Computed values

In experiments on unstrained KNbO3 (Amm2), the electronic permittivity is 4.69 and the refractive index is 2.3. According to PBEsol, tetragonal perovskite potassium niobate (-2.25% uniaxial deformation along [110]) has a minimum optical phonon frequency ω_min at the Γ point (imaginary modes negative) of -29.59 1/cm, a mean electronic dielectric constant ε_∞ of 5.615 and a polarization-averaged long-wavelength refractive index of 2.370.

At the PET-MAD-S 1.6 (machine-learned potential) level, PbZrO3 (space group P4mm) (+1% biaxial strain in the (001) plane) shows a minimum optical phonon frequency ω_min at the Γ point (imaginary modes negative) of -69.28 1/cm.

According to PET-OMat-S (machine-learned potential), tetragonal NaAlSi (space group P4/nmm, #129) (under biaxial strain of +1% in the (110) plane) has a minimum optical phonon frequency ω_min at the Γ point (imaginary modes negative) of 108.9 1/cm.

At the MACE-MPA-0 (machine-learned potential) level, rhombohedral LaTlSSe (space group R3m, #160) shows a minimum optical phonon frequency ω_min at the Γ point (imaginary modes negative) of 37.12 1/cm.